Calculated properties

Compound, Case, Functional, Cell length a [Å], Thickness d from the bottommost to the topmost atom [Å], ⟨d⟩ from the doped site to its 6 NNs [Å], Relative change in area per atom [%]
CaS2O6, "Sc substituting for Ca in a sheet, 1 in 4", DFT-r2SCAN, 5.624, 2.880, 2.266, -1.080